Calculated properties

MnTi2O6 (manganese titanium oxide) (Pnnm) by r2SCAN meta-GGA (remark: without LO-TO splitting) → top zone-centre optical mode 805 cm^-1
K4ZnO3 (Cc) by r2SCAN meta-GGA (remark: without LO-TO splitting) → top zone-centre optical mode 540 cm^-1